DFT results

Task: estimate the vdW-DF2 result for Ti substituting for Zr in CaY2ZrP4 (P2/m) (1 in 4).
Answer: DOS within ~0.4 eV of EF 0.178 states/eV per atom